Task: estimate the DFT (PBE) result for Zr₂TiC₃ (space group P-3m1).
Answer: bulk resistivity × MFP, c direction 25.64 10⁻¹⁶ Ω m²

Q: What does rev-vdW-DF2 give for Bi₂CoAlO₆ (space group Pmm2) (remark: not the ground state)?
A: The average volume per atom is 12.7 Å3/atom.